Computed values

When the band of the umbrella of CH3 bonded to In (2 modes per cell) at the reacting site after the step InMe3 → InMe2* + Me* on clean (111) surface of rhodium (1.0 nm² cell) is calculated with DFT-PBEsol (remark: not checked against measurements; the product may have lower forms), the IR intensity per cell with the field normal to the surface is 11 km/mol. We ran HISS on a near-interface hydrogen interstitial in a-Al2O3/ML-MoS2 (2.4 Å into the amorphous Al2O3 from interface 1, bonded to 1 O at charge +1, bonded to 1 H at charge -1, Fermi level at the VBM of monolayer MoS2, against H2 molecules) (remark: one site in one model; its depth differs with its charge; not checked against measurements) and found that its E_f (q = +1) is -2.33 eV. We ran DFT-r2SCAN on a Ga atom (bonded to 4 O; 3.84 Å from the defect) at an O vacancy holding one H (charge -1; as H on metal; the missing O was bonded to 3 Ga; nearest metals Ga at 1.8 Å, Ga at 1.8 Å, Ga at 2.0 Å, Ga at 3.3 Å and Ga at 3.6 Å) in In-Ga-O in the amorphous phase (In:Ga at. ratio 1:5) (remark: such values missed their lab check; a learned potential made the glass; metals trap two of the electrons, and in HSE06 such forms are almost never as stable as charge +1) and found that its NQCC C_Q for Ga-71 is -19.1 MHz and its quadrupolar asymmetry parameter η_Q is 0.82. When a C atom (in C3H9Si; bonded to 3 H and Si; one of 3 alike) of the adsorbed product of the step SiMe3(NHSiMe3) → SiMe3* + NHSiMe3* on clean TiN(100) (coverage 0.86 per nm²) is calculated with PBEsol ΔSCF on r2SCAN+rVV10 geometries (remark: not checked against measurements; the program warned about the relaxation's electronic state; the product may have lower forms; the hole is probably overscreened in this small cell), the core-level C 1s binding-energy shift (relative to C bonded to 3 H and Si in gaseous SiMe3(NHSiMe3), after adding the adsorbate-free surface's work function) is -1.50 eV. We ran r2SCAN ΔSCF on r2SCAN+rVV10 geometries on a C atom (bonded to 3 H and N; C-N 1.44 Å; one of 2 alike) of intact adsorbed Ti(NMe2)4 on clean RuAl(110) (coverage 1.00 per nm²) (remark: not checked against measurements) and found that its core-level C 1s binding-energy shift (relative to C bonded to 3 H and N in gaseous Ti(NMe2)4, a mean over 8 such atoms, after adding the adsorbate-free surface's work function) is -0.63 eV, its initial-state part of the C 1s shift (relative to C bonded to 3 H and N in gaseous Ti(NMe2)4, a mean over 8 such atoms, after adding the adsorbate-free surface's work function) is 1.89 eV and its final-state (screening) part of the C 1s shift (relative to C bonded to 3 H and N in gaseous Ti(NMe2)4, a mean over 8 such atoms, after adding the adsorbate-free surface's work function) is -2.52 eV. We ran rev-vdW-DF2 on OH adsorption on the Ru/Si-terminated CsCl-type RuSi(110) surface bearing 10.3 O per nm² (0.97 nm² cell) (remark: the surface itself rearranges; the layer rearranges into a lower form than its reference; may include a further rebuilding of the surface) and found that its q_Bader(ads) is -0.77 e, its adsorbate-induced work function change is -0.25 eV and its ω_max of the adsorbate (harmonic) is 3610 cm-1. When Sc migration by the vacancy mechanism in NiSi in Pnma (on Ni's site, paired with a vacancy of Ni, axes b < a < c, rich limits set by the pure elements or spontaneous vacancies, ignoring other compounds) is calculated with DFT-r2SCAN (remark: this method missed its lab check; an upper bound; diffusion in real samples may be far faster), the Q with thermal equilibrium vacancies (Ni-rich limit) is 3.47 eV and the Q with thermal equilibrium vacancies (Si-rich limit) is 2.52 eV. We ran r2SCAN+rVV10 on the removal of one surface atom as H2O(g) on initially clean TiO2-terminated tetragonal SrTiO3(001) slab with 2.5 HBr per square nanometre adsorbed (1.21 nm² cell) (remark: not checked against measurements; a rebuilt layer, which a real surface needn't reach; an upper bound) and found that its removal energy at the easiest site found, with any ligands taken from the surface is 1.71 eV.